crystal & symmetry & case & theory & remark & surface energy [J/m²] \\
\hline
RbHS & R3m & (11-20) surface, 12.9 Å film & optB86b-vdW & doubtful: it includes the strain energy of another functional's geometry & 0.28 \\
LaCu2P2 & P-3m1 & (11-20) surface, 7.9 Å film & DFT-PBEsol & - & 0.98 \\
Mg6RhAg & I4/mmm, No. 139 & (1 0 0)-oriented surface, 4.6 Å film & DFT-HSE06 & doubtful: it includes the strain energy of another functional's geometry & 0.91 \\
Sc2NO & C2/c, No. 15 & (0 0 1)-oriented surface, 11.1 Å film & DFT-r2SCAN & - & 1.42 \\